Simulation summary

We ran r2SCAN meta-GGA on the Vac_Rh defect in Rh (metallic rhodium) [#225] and found that its defect relaxation volume (216-site supercell) is -5.2 Å³ and its minimum distance between the vacant lattice site and Rh is 2.65 Å.
When an O atom (bonded to 1 In and 2 Ga at 1.85 to 2.14 Å) in amorphous In-Ga oxide (In:Ga = 1:1) (defect-free, quenched sample 4) is calculated with r2SCAN meta-GGA (remark: such values missed their lab check; a learned potential made the glass), the ¹⁷O C_Q is 6.22 MHz and the asymmetry parameter of the nuclear quadrupole interaction is 0.12.
When Mo at the Cu(111)/β-Si3N4(0001) coincidence interface (one solute per 0.50 nm² of interface, lattice-matched at 9:1 surface cells with a 0° twist, mismatch strain of -0.3% and -0.3% taken up by Si3N4) is calculated with RPBE (remark: not checked against measurements; an idealized interface, with no sites tried inside the Si3N4), the min E_seg vs. substitutional solute in bulk Cu (E_seg < 0: segregation favored) is -0.64 eV.
We ran transition-state theory on rev-vdW-DF2//r²SCAN+rVV10 on the etch step CCl4(g) → CCl3 (near the surface, with no covalent bond to it) + Cl (on 1 Al) (CCl4 breaking its C-Cl bond) on bare Al(111) (1.10 nm² cell) (remark: not checked against measurements; the path was followed in a higher electronic state) and found that its log10 r (r in s⁻¹ per free site) from the gas phase at 1 Torr, 600 °C is 4.3.
When H2 on CO-precovered Mo(110) (7.1 CO/nm²) (periodic surface cell of 1.12 square nanometres) is calculated with rev-vdW-DF2 (remark: this method missed its lab check on clean surfaces; it may split as it lands), the change in adsorption energy relative to the clean surface (positive = weaker binding) is 0.17 eV.
When the gas-phase reaction BMe2(OSiMe3) → BMe2 + OSiMe3 is calculated with a collision-limit estimate on ωB97M-V//PBE0-D3(BJ) (remark: not checked against measurements), the upper bound on log10(k∞/s⁻¹) at 200 °C is -49.5, the upper bound on log10(k∞/s⁻¹) at 300 °C is -37.3 and the upper bound on log10(k∞/s⁻¹) at 400 °C is -28.8.
We ran r2SCAN meta-GGA on an O atom (bonded to 3 Ga; 2.64 Å from the defect) at interstitial H (charge +1; as a hydroxyl; nearest metals Ga at 2.3 Å, Zn at 2.4 Å, Zn at 2.7 Å, Zn at 2.7 Å and Ga at 3.2 Å) in amorphous indium gallium zinc oxide with an atomic ratio of In:Ga:Zn = 1:3:2 (remark: not checked against measurements; a learned potential made the glass; without the cell's charged background, about 0.2 eV higher per unit of positive charge; with the core hole its sign may differ) and found that its initial-state contribution to the O 1s binding energy shift from the average over O atoms in the defect-free film is 0.59 eV and its initial-state contribution to the O 1s binding energy shift, referenced to the same atom with no defect present is 0.23 eV.
When a Si dangling bond (backed by two Ge and one Si) with added Br near the interface of HfO2/SiO2 on Si0.75Ge0.25(001) strained to Si (0.6 Å into the Si0.75Ge0.25 from interface 4, lower (001) face of Si0.75Ge0.25 against SiO2) is calculated with r2SCAN meta-GGA (remark: one site in one model; the site was built around H, so may be tight; a lower structure may be missing; not checked against measurements), the ΔE(passivation) with Br2 molecules as the source or sink of atoms, for εF at midgap in Si0.75Ge0.25 (negative values exothermic) is -1.27 eV and the passivation reaction energy (negative if exothermic) from HBr, releasing 1/2 H2 (Fermi level at mid-gap of Si0.75Ge0.25) is -0.74 eV.
When Cr substituting for Mo adjacent to V_Te in free-standing monolayer 2H-MoTe2 is calculated with rev-vdW-DF2 (remark: not checked against measurements), the formation energy when neutral (from bcc Cr, bcc Mo and solid Te) is 2.99 eV.
When the reaction benzaldehyde → C7H5O* + H* (by C-H scission, with the H going to the surface's N) on clean TiN(100) (1.16 nm² periodic slab model) is calculated with RPBE//r²SCAN+rVV10 (remark: r2SCAN+rVV10 missed its lab check on barriers), the activation barrier from the adsorbed state is 1.14 eV and the apparent barrier (transition state vs. separated reactants) is 1.03 eV.
When a free-standing (011) slab of polar orthorhombic (Pca21) HfO2 with 8 cation layers (polar axis [001], HCl-covered surfaces (1 HCl/37 Å² each)) is calculated with one-shot HSE06 on r²SCAN+rVV10 orbitals and geometries (remark: not checked against measurements), the energy of the parent bulk crystal relative to the bulk monoclinic (P21/c) phase is 71.9 meV per cation.
When adsorbed Rh(PF3)4 on the Si-terminated (011) surface of MnP-type RhSi (axis convention b < a < c) is calculated with rev-vdW-DF2 (remark: this method missed its lab check; some starts fell apart, so it may be short-lived), the formation energy taking Rh(s), HF(g), PH3(g) and H2(g) as the reference states is -8.76 eV.